Crystal; Space group; Case; Theory; Remark; Result
Pca21-phase ZrO₂ doped with 3.12% Al and 3.12% Y (cation-site basis) and containing 1.56% compensating O vacancies (O-site basis); -; zero stress, single Zr₃₀AlYO₆₃ SQS, homogeneous polarization switching via Pbcm, O ions crossing the cation planes; DFT (PBEsol); "the same calculation in r2SCAN+rVV10 missed its lab check; real films switch at far lower fields"; "theoretical intrinsic coercivity from the steepest slope of the polarization-reversal path, forward 12.8 MV/cm; Ec (intrinsic, max. path slope, backward) 12.4 MV/cm"
glassy Ga₂O₃; -; "O atom (bonded to 3 Ga; 2.72 Å from the defect) at an O vacancy (charge +2; the missing O was bonded to 4 Ga; nearest metals Ga at 2.1 Å, Ga at 2.2 Å, Ga at 2.3 Å, Ga at 2.4 Å and Ga at 3.3 Å)"; r2SCAN meta-GGA; "not checked against measurements; a learned potential made the glass; without the cell's charged background, about 0.2 eV higher per unit of positive charge; with the core hole its sign may differ"; "O 1s BE shift (initial state only) vs. mean O BE of the defect-free film 0.37 eV; defect-induced initial-state shift in the O 1s binding energy of the same atom 0.33 eV"
amorphous phase of In-Ga-Zn-O with 2:1:1 cation stoichiometry; -; "O atom (bonded to 1 In, 1 Ga and 2 Zn; 2.97 Å from the defect) at an O vacancy holding two H (charge +2; as one H on metal and a hydroxyl; the missing O was bonded to 2 In and 2 Zn; nearest metals Zn at 1.9 Å, In at 2.2 Å, In at 2.2 Å, Zn at 2.6 Å and Zn at 3.5 Å)"; HSE06 on r2SCAN geometries; "such values missed their lab check; a learned potential made the glass"; ¹⁷O quadrupole coupling constant (C_Q) 0.74 MHz
one Pt atom on free-standing monolayer 1H-MoS2 with a 21.8° tilt boundary of pentagons and heptagons, with S-S bonds; -; where it lands, in a periodic sheet of 120 atoms; HSE06+rVV10 on r2SCAN+rVV10 geometries; the cell has a second, opposite boundary; "highest occupied molecular orbital (HOMO) energy with respect to the vacuum on the atom's side of the sheet -5.74 eV; E_LUMO − E_vac (atom side) -5.27 eV"
first transition state in the aqueous cleavage of the Si-O bond of SiH2(OH)-OSiH3 (a cluster model of hydrogen silsesquioxane) by HF; -; "3 further explicit waters, etchant at 1 mol/L, associative path; at this point: Si-F forms and 2 H transfers"; ωB97M-V/SMD//B3LYP-D4; -; "Si-O Wiberg bond order (bond to the leaving group) 0.58; intrinsic atomic orbital partial charge on the central silicon atom 1.38 e; IAO partial charge of the leaving oxygen atom -1.04 e; Wiberg index of the developing Si···F bond 0.34"
an isolated pair of neutral C and Fe atoms; -; lowest electronic state found, classical scattering by the repulsive part of the potential, C striking Fe at rest, by laboratory energy; scalar-relativistic r2SCAN; not checked against measurements; "nuclear stopping cross section per target atom at a projectile energy of 122 eV 62.6 eV Å²; nuclear stopping cross section per target atom at a projectile energy of 365 eV 112 eV Å²; nuclear stopping cross section per target atom at a projectile energy of 1215 eV 174 eV Å²; nuclear stopping cross section per target atom at a projectile energy of 3645 eV 213 eV Å²"
amorphous phase of In-Ga-Zn-O with 5:1:6 cation stoichiometry; -; "O atom (bonded to 4 Zn; 3.03 Å from the defect) at interstitial H (charge -1; as H on metal; nearest metals Ga at 1.6 Å, Ga at 2.4 Å, Zn at 2.4 Å, Zn at 2.9 Å and In at 3.2 Å)"; r2SCAN meta-GGA; "not checked against measurements; a learned potential made the glass; usually not the lowest form at this charge; without the cell's charged background, about 0.2 eV higher per unit of positive charge; with the core hole its sign may differ"; "O 1s BE shift (initial state only) vs. mean O BE of the defect-free film -0.44 eV; defect-induced initial-state shift in the O 1s binding energy of the same atom 0.04 eV"
gaseous Si(NHtBu); -; name: (tert-butylamido)silicon; ωB97M-V without VV10//ωB97X-D3(BJ); -; μ 2.36 D
gas-phase reaction Si(OMe)3(OAc) → Si(OMe)3 + OAc; -; -; r2SCAN-D4//PBE0-D3(BJ); not checked against measurements; enthalpy of bond dissociation at 298 K 477.9 kJ mol⁻¹
3C-SiC; F4̄3m; point defect Ba_{C}, q = +4, without phonon-carrier scattering; r2SCAN + T-matrix and Boltzmann transport; "this method missed its lab check on dopants that give free carriers; the defect's scattering is probably a little low"; "defect density threshold for 10% suppression of κph at T = 300 K 2.5e+18 cm^-3; defect density threshold for 50% suppression of κph at T = 300 K 3.4e+19 cm^-3"
CaZnPb; P63/mmc; r2SCAN structure; LAK; -; "ballistic-limit conductance per cross-sectional area, current crossing the (0001) plane 0.0301 ×10¹⁵ S/m²; ballistic-limit conductance per cross-sectional area, current crossing the (101̄0) plane 0.0715 ×10¹⁵ S/m²; ballistic-limit conductance per cross-sectional area, current crossing the (112̄0) plane 0.0735 ×10¹⁵ S/m²; ballistic-limit conductance per cross-sectional area, current crossing the (101̄1) plane 0.0663 ×10¹⁵ S/m²"
SiH3(NMe2) adsorbed on Si(100)-(2×1), with one NH2 and one H on each dimer, and every NH2 on the same side of the row; -; coverage 0.85 per nm², intact; rev-vdW-DF2//r2SCAN+rVV10; not checked against measurements; electronic adsorption energy ΔE_ads, exothermic negative -0.36 eV